DFT results

ZnMgTe2 [P-4m2], (100) in-plane biaxial strain of +1.5%
functional: PBEsol
volume: 31.1 Å³ per atom